DFT results

1. Zn6SeS5 (space group P-62m, #189): PBEsol (remark: doubtful: the gap is so narrow that the bands may be crossed or inverted) calculated smallest direct gap 0.263 eV
2. GaCu4Sc (space group F-43m, #216): HSE12s shear modulus (Hill average) 57.44 GPa, Young's modulus (Hill average) 146.8 GPa, elastic constant C11 171.8 GPa, elastic constant C12 79.01 GPa, elastic constant C44 66.26 GPa, Poisson's ratio (Hill average) 0.278
3. BiLaLi2Te4 (space group P2/m, #10): PET-MAD-S 1.6 (machine-learned potential) volume 30.6 Å³ per atom
4. CsFr2HF2 (space group C2/m, #12): PBEsol bulk modulus 18 GPa
5. Ru3OsSe8 (space group R-3, #148): PBEsol transverse speed of sound in a polycrystal 3.428 km/s, elastic Debye temperature 437.1 K
6. AlInMgO4 (space group R3m, #160): r2SCAN lattice constant a 3.280 Å, lattice constant c 25.11 Å, density 4.900 g/cm³, mean distance to the nearest neighbour 1.939 Å
7. In2Cs3I5 (space group C2/m, #12): PBEsol transverse speed of sound in a polycrystal 1.065 km/s, elastic Debye temperature 97.50 K
8. SrBa3O4 (space group Pm-3m, #221): r2SCAN calculated band gap 2.51 eV